First-principles data

| compound | space group | theory | E_form [eV/atom] |
|---|---|---|---|
| Li2V3O7 | P1 | r²SCAN+U | -2.45 |
| KPd2Br5 | Fdd2 | r²SCAN+rVV10 | -0.76 |
| P4S16 | P-1 | r²SCAN+D4 | -0.11 |
| CrNaPO4 | P4_2/m | r²SCAN+U | -2.32 |